Simulation summary

r2SCAN+U gives CdFeF4 (space group P2/c) a largest atomic moment of 3.46 μB, a magnetisation of 0.00 T and a lead of parallel spins over the best other order of -3 meV per magnetic atom. DFT-r2SCAN predicts that monoclinic NdO(OH) (remark: 4f moments left out) has a magnetic moment of 0.00 μB/atom. DFT-PBE predicts that Mg2In5Ga (space group P4/mmm) has a bulk modulus of 39 GPa. DFT-r2SCAN gives In<sub>2</sub>GaAlO<sub>6</sub> (space group P-6m2) a density of 6.27 g/cm³, an energy above competing phases of 19 meV/atom and a cohesive energy of 5.08 eV/atom. DFT-HSE06 gives TaON (space group R-3m) a calculated band gap of 2.29 eV. Experimentally, TaON (P21/c) has a band gap of 2.5 eV (approximate value). r2SCAN+U+rVV10 predicts that CrTi<sub>2</sub>O<sub>6</sub> (space group P4<sub>2</sub>/mnm) has a formation energy of -2.85 eV/atom. DFT-r2SCAN predicts that NaGaH<sub>4</sub> (space group Cmcm) has a bulk modulus of 16 GPa. DFT-r2SCAN gives Ni<sub>3</sub>Bi (space group P6<sub>3</sub>/mmc) a formation energy of 0.21 eV/atom.